Calculated properties

With LAK on r²SCAN geometries, we obtain for an In atom (bonded to 5 O; 2.61 Å from the defect) at interstitial H (charge +1; as a hydroxyl; nearest metals Zn at 2.5 Å, In at 2.6 Å, Zn at 2.6 Å, Ga at 2.7 Å and Zn at 2.9 Å) in low-density amorphous InGaZnO4 (5.53 g/cm³) (remark: such values missed their lab check, which had only other elements; a learned potential made the glass; the structure isn't a minimum in HSE06; includes a lasting rearrangement of the glass) a QCC C_Q for In-115 of 170 MHz.